r²SCAN predicts that BaGaSn (P-6m2, no. 187) has a plasma energy ħω_p of 3.87 eV, a Fermi velocity vF (rms) of 6.43 ×10⁵ m/s, a ρ0λ product of 22.0 ×10⁻¹⁶ Ω m², an ωp,min of 2.35 eV, an ωp,max of 4.44 eV and a resistivity × MFP along the best axis of 17.3 ×10⁻¹⁶ Ω m².
r2SCAN shifted to the HSE06 gap gives Ba3Sr4Sn4 (Immm, no. 71) a theoretical onset–gap separation (E_onset − E_gap) of 0.17 eV, a direct absorption edge (α = 10 μm⁻¹) of 1.28 eV, an absorption coefficient at 589 nm from direct transitions of 51 per μm and a limiting efficiency of a 0.5-micrometre-thick solar cell based on the direct absorption spectrum of 7.4 %.
r2SCAN+rVV10 predicts that Fr2PdBr6 (Fm-3m, no. 225) has a francium electric field gradient (Vzz) of 0.00 ×10²¹ V/m², a palladium electric field gradient (Vzz) of 0.00 ×10²¹ V/m², a bromine electric field gradient (Vzz) of 56.7 ×10²¹ V/m², a bromine electric field gradient (EFG) asymmetry parameter of 0.00, an absolute value of eQV_zz/h at the bromine nucleus of 423 MHz and a highest pure quadrupole resonance frequency of bromine of 212 MHz.
r²SCAN gives Ca5N2Se2 (C2/m) a VB1–VB2 splitting of 0.11 eV.
r²SCAN predicts that YSc6Se8 (Fm-3m) has a plasma energy ħω_p of 4.11 eV, a Fermi velocity vF (rms) of 5.55 ×10⁵ m/s and a ρ0λ product of 17.1 ×10⁻¹⁶ Ω m².
r²SCAN predicts that CaAg5Ga7 (Imm2, no. 44) has a plasma energy ħω_p of 4.67 eV, a Fermi velocity vF (rms) of 7.44 ×10⁵ m/s, a ρ0λ product of 17.8 ×10⁻¹⁶ Ω m², an ωp,min of 4.60 eV, an ωp,max of 4.80 eV and a resistivity × MFP along the best axis of 17.4 ×10⁻¹⁶ Ω m².
r²SCAN predicts that SrAu4Zn6 (P-6m2, no. 187) has a bulk modulus K of 95 GPa.
r2SCAN+rVV10 predicts that Tl2UNpS6 (P2_1/c, no. 14) has an E above hull of 89 meV atom⁻¹, a cohesive energy (E_coh) of 4.58 eV atom⁻¹, a ρ_calc of 6.76 g/cm^3 and a spin-orbit-corrected formation energy per atom of -1.155 eV atom⁻¹.
r2SCAN+U gives NiCo(TeO3)2 (C2, no. 5) an elastic stiffness C44 of 21.4 GPa, an elastic stiffness C55 of 36.3 GPa, an elastic stiffness C66 of 27.4 GPa, an elastic stiffness C15 of 2.6 GPa, an elastic stiffness C25 of 6.8 GPa and an elastic stiffness C35 of 5.1 GPa.
r²SCAN gives LaMg6Ni6 (Immm, no. 71) a free-carrier plasma energy without interband screening of 3.17 eV, a lowest bare plasma energy over all polarisations of 2.66 eV, a lowest plasmon frequency of 11.24 eV, a LSPR quality factor −ε′/ε″ (λ = 633 nm) of 0.64, a total solar absorptance of an opaque surface of 35 % and a luminous transmittance T_lum for a 10 nm thin film of 31 %.
r²SCAN gives Ba2Pt3AuGa4 (P-4m2, no. 115) a CIELAB lightness L* of 83, a colour parameter a* of -2, a b* (CIELAB color) of 11 and a C*ab of 11.
HSE06 gives brownmillerite Ca2MnAlO5 a theoretical band gap of 0.4 eV.